When a complex of Na at an interstitial site and a B dopant on a Si site in α-quartz silicon dioxide (P3₂21) (charge 0, atom: Na with 6 O at 2.14 to 2.54 Å and 1 B at 2.64 Å, part of the defect) is calculated with PBEsol ΔSCF on r²SCAN geometries (remark: such values missed their lab check, which had only other elements), the Na 1s XPS chemical shift vs. interstitial Na (q = +1) is -1.36 eV.
We ran PBEsol ΔSCF on r²SCAN geometries on a complex of a Na dopant on a Zn site and a F dopant on an O site in B4 zinc(II) oxide (charge 0, atom: Na with 3 O at 2.16 to 2.18 Å and 1 F at 2.19 Å, part of the defect) (remark: such values missed their lab check, which had only other elements) and found that its Na 1s core-level shift with respect to Na_Zn in the -1 charge state is 0.87 eV.
When a complex of Na at an interstitial site and a substitutional In dopant in c-silicon (charge 0, atom: Na with 9 Si at 2.54 to 2.81 Å and 1 In at 2.59 Å, part of the defect) is calculated with HSE06 ΔSCF on r²SCAN geometries (remark: such values missed their lab check, which had only other elements; one k-point can split like atoms by about 0.3 eV), the Na 1s XPS chemical shift vs. interstitial Na (q = +1) is -0.48 eV.